Simulation summary

cubic La2O3 (space group Ia-3), C on La's site, on the 24d site with 6 O neighbours at a mean 2.45 Å
functional: DD-RSH-CAM
remark: a lower state may be missing; this method missed its lab check
highest stable charge: 1 e
lowest stable charge: -1 e

ordered In0.5Al0.5P (space group P-4m2), Ba on the Al site
functional: r2SCAN with HSE06 band edges
remark: a further charge may be stable; this method missed its lab check
highest stable charge: 2 e
lowest stable charge: -1 e